N_O defect in a-Ga-Zn-O (Ga/Zn = 1/1), 3-fold O site, pre-defect bonds to Ga of 1.85/1.86/1.87 Å by HSE06 hybrid DFT (remark: a learned potential made the glass; not checked against measurements, and a related check on crystals missed; one site in one model) -> transition level above valence band (+1/-1) 1.77 eV